Computed values

* monoclinic LiAsTeS (space group P2_1/m), temperature: 300: Boltzmann equation in PET-MAD (on a structure that the potential relaxed and DFT didn't) free path beyond which half of the heat is carried at 300 K by the Boltzmann equation in a learned potential 15.2 nm